r²SCAN+rVV10 gives Ba2O5Sc2 (space group Ima2) a magnetic moment of 0.00 μB per atom.
DFT (r2SCAN) predicts that the (001) facet of KNbNd2O6 (space group C2/m) (differently terminated) (remark: may be polar) has a surface energy γ of 1.50 J/m^2.